Simulation summary

## hydroxylated α-Al2O3(0001), with 15.3 bridging OH per nm², ordered monolayer of the aminosilane C16H21NSi (O-H* + R-SiMe2(NMe2) → O-SiMe2R* + HNMe2, R = biphenyl-4-yl), 3.41 molecules per nm², 2 per cell
rev-vdW-DF2 results
remark: includes a rearrangement of the surface
mean count of surface attachment bonds: 1 per molecule
average Si–O bond length (molecule–surface): 1.66 angstrom

## pristine Ru(0001), ordered monolayer of the amine C6H7N (R-NH2 → RNH2*, R = phenyl), packing density 4.54 molecules/nm², 2 per supercell
rev-vdW-DF2 results
remark: not every molecule is bonded to the surface
mean count of surface attachment bonds: 0.5 per molecule
d(N_mol–Ru_surf): 2.22 angstrom

## bare Cu(111), ordered monolayer of the thiol C6H6S (R-SH → RS* + ½ H2, R = phenyl), 5.21 molecules per nm², 2 per cell
rev-vdW-DF2 results
remark: without the metal adatoms that real thiolates bind
mean count of surface attachment bonds: 3 per molecule
average S–Cu bond length (molecule–surface): 2.32 angstrom

## pristine W(110), ordered monolayer of the phosphonic acid C6H7O3P (R-PO(OH)2 → RPO3H* + ½ H2, R = phenyl), packing density 4.72 molecules/nm², 2 per supercell
rev-vdW-DF2 results
mean count of surface attachment bonds: 3 per molecule
average O–W bond length (molecule–surface): 2.27 angstrom

## bare (001) surface of the monoclinic polymorph of HfO$_2$, ordered monolayer of the carboxylic acid C3H6O2 (R-COOH → RCOO* + H*, R = ethyl, H* on a surface anion), packing density 2.53 molecules/nm², 2 per supercell
rev-vdW-DF2 results
remark: includes a rearrangement of the surface
mean count of surface attachment bonds: 2 per molecule
average O–Hf bond length (molecule–surface): 2.17 angstrom